Computed values

Lu7Ni2Te2 (Imm2, #44); r2SCAN; DOS at the Fermi level 0.69 per eV per atom
ScMg4 (I4/mmm); r2SCAN; DOS at the Fermi level 0.50 per eV per atom
MgRuO4 (P21/c, #14); r2SCAN; DOS at the Fermi level 0.12 per eV per atom
thulium tritelluride (Cmcm, #63); r2SCAN+rVV10; DOS at the Fermi level 0.20 per eV per atom